Computed values

| Compound | Space group | System | Theory | Calculated E_gap [eV] |
|---|---|---|---|---|
| MgZnSe2(10-10) surface | P6_3mc | 3.6 Å slab | PBE | 2.45 |